Computed values

Task: estimate the DFT-r2SCAN result for the Rh-Ir compound Rh$_{8}$Ir (I4/mmm, No. 139).
Answer: number of 4d electrons per rhodium atom in filled states 8.1, normalized first moment of the occupied Rh 4d projected density of states about E$_{F}$ -3.18 eV, number of 5d electrons per iridium atom in filled states 7.8 and normalized first moment of the occupied Ir 5d projected density of states about E$_{F}$ -3.79 eV

Q: What does r²SCAN + SOC give for Li2PbCdO4 (I-42m)?
A: The spin-splitting energy ΔE (VB) is 6 meV, the conduction-electron spin splitting is 0.00 meV and the k-linear conduction-band spin-splitting coefficient is 0.09 eV Å.

Task: estimate the DFT-HSE06 result for the barium calcium zirconium oxide BaCa$_{2}$Zr$_{2}$O$_{7}$ (Imm2, No. 44).
Answer: calculated energy band gap 4.52 eV

Q: What does r²SCAN+U give for AgO$_{10}$P$_{2}$V$_{2}$ (P2$_{1}$/c, No. 14)?
A: The T$_{N}$ is 2.1 K, the mean-field estimate of the ordering temperature is 9.9 K and the Weiss temperature is -8.9 K.

Q: What does DFT-r2SCAN give for the Tl-Pb compound Tl$_{8}$Pb (I4/mmm, No. 139)?
A: The d$_{NN}$(Tl–Tl) is 3.39 Å and the shortest Tl–Pb distance is 3.40 Å.

Q: What does DFT-r2SCAN give for Sc12Cu5In (Immm)?
A: The average QTAIM atomic volume of Sc is 15.8 Å³, the average QTAIM atomic volume of Cu is 27.5 Å³ and the average QTAIM atomic volume of In is 42.8 Å³.

Q: What does r²SCAN+U give for MgTi3O6 (R-3)?
A: The electron effective mass for density of states calculations is 12 m₀, the N$_{C}$ (300 K) is 1.1e+21 cm^-3, the energy offset of the next same-spin conduction band is 0.01 eV, the effective mass of a hole (m*$_{h}$) is 13 m₀, the m$_{dh}$* is 19 m₀ and the effective density of states in the valence band at 300 K is 2.1e+21 cm^-3.

Q: What does DFT-r2SCAN give for the La-Fe-Co compound La$_{2}$FeCo$_{3}$ (Cm, No. 8)?
A: The ⟨q$_{Bader}$⟩(La) is 1.04 e, the ⟨q$_{Bader}$⟩(Fe) is -0.23 e and the ⟨q$_{Bader}$⟩(Co) is -0.62 e.